DFT results

| formula | symmetry | system | functional | remark | result |
|---|---|---|---|---|---|
| elementary step CH3C(C)C(CH)CH3* → CH3C(C)CCH3* + CH* on the Ru/Si-terminated (110) surface of RuSi in the CsCl structure type | - | - | harmonic transition-state theory on optB88-vdW//rev-vdW-DF2 | the same calculation in rev-vdW-DF2 missed its lab check on barriers | log10(kf/s⁻¹) at 200 °C 0.3; log10(kf/s⁻¹) at 300 °C 2.7; log10(kf/s⁻¹) at 400 °C 4.3; 300 °C reverse rate constant per site at unit coverages, log10(k/s⁻¹) 4.1 |
| gaseous SiH2(SH) | - | name: dihydrido(sulfanyl)silicon | binary-encounter-Bethe (BEB) theory on Hartree-Fock orbitals with an ωB97M-V threshold | not checked against measurements | Maxwellian EII rate coefficient at kT_e = 2 eV 4.5e-16 m³/s; Maxwellian EII rate coefficient at kT_e = 3 eV 2.9e-15 m³/s; Maxwellian EII rate coefficient at kT_e = 5 eV 1.6e-14 m³/s; Maxwellian EII rate coefficient at kT_e = 10 eV 7e-14 m³/s |
| an isolated pair of neutral N and Hg atoms | - | lowest electronic state found, head-on collision, by centre-of-mass energy | scalar-relativistic Hartree-Fock | not checked against measurements | distance of closest approach r0 at E = 1 eV 2.200 angstrom; distance of closest approach r0 at E = 3 eV 1.777 angstrom; distance of closest approach r0 at E = 10 eV 1.460 angstrom; distance of closest approach r0 at E = 30 eV 1.178 angstrom; distance of closest approach r0 at E = 100 eV 0.906 angstrom; distance of closest approach r0 at E = 300 eV 0.688 angstrom |
| cyclo[CH(SiCl3)CHCHCHCH]_ads → cyclo[CH(SiCl2)CHCHCHCH]_ads + Cl_ads at the Co/Si-terminated CoSi2(110) surface | - | - | r²SCAN+rVV10//rev-vdW-DF2 | not checked against measurements | energy change of the surface reaction, each species adsorbed on its own -0.94 eV |
| the reaction Ru(CH2CHCH2)2(cod)* → Ru(CH2CHCH2)(CH2CCH2)(cod)* + H* on Ru(0001) | - | cod: 1,5-cyclooctadiene | harmonic transition-state theory on RPBE//rev-vdW-DF2 | it probably has a faster way to split | log10 of the reactive uptake coefficient per gas-surface collision at T = 300 °C -15.9 |
| amorphous Si3N4 with 4.3 NH2 and 4.3 NH per nm² | - | reaction N-H* + MoCl5 → N-MoCl4* + HCl at a full inhibitor layer of trichloro(propyl)silane (bound by Si(nPr)Cl3 + H* → SiC3H7Cl2* + HCl; 2.6 per nm²), 1.16 nm² cell, gas at 10 Pa | transition-state theory on HSE06-D3(BJ)//r²SCAN+rVV10 | not checked against measurements; from a constrained structure, not a true saddle; its edge-sharing tetrahedra may be unusually reactive; one patch of a glass that a learned potential made; the slab has a lower form; with estimated vibrations | log10(k_−1/s⁻¹) for the reverse step at 400 °C 11.3; log10 of the reactive sticking coefficient at 400 °C -13.3 |
| 4H-SiC | P63mc | barium incorporated on the carbon sublattice, Wyckoff 2b site, 4-fold coordinated by Si, mean neighbour distance 1.88 Å | DD-RSH-CAM | a charge may not be stable | (+4/+3) charge transition level above the VBM 0.76 eV; (+4/+3) charge transition level below the CBM 2.58 eV; (+2/+1) charge transition level above the VBM 1.96 eV; (+2/+1) charge transition level below the CBM 1.38 eV; (+1/0) charge transition level above the VBM 2.12 eV; (+1/0) charge transition level below the CBM 1.22 eV |
| α-quartz SiO2(0001) with 9.7 geminal silanols per nm² | - | etch step (*O)2Si(OH)2 + HF(g) → (*O)SiF(OH)2 + *OH (HF breaking the Si-O back bond, with a neighbouring group of the surface as the proton's relay), 1.44 nm² cell | HSE06-D3(BJ)//r²SCAN+rVV10 | not checked against measurements | energy of adsorption before the reaction step (negative if bound) -0.55 eV; energy of the product relative to the separated reactants 0.58 eV; ΔE (separated reactants → product, best site) -0.12 eV |